First-principles data

bcc Mo bicrystal containing interstitial S at an asymmetric Σ75 boundary, (3 -4 0)∥(2 -11 10), misoriented by 52.2°, site ranked 13 of 93 from the most stable by a learned potential, 0.67 solute atoms per nm² / DFT-PBEsol (remark: not checked against measurements) / segregation energy E_seg, referenced to the lowest-energy site in bulk Mo (negative means segregation is favorable) -1.75 eV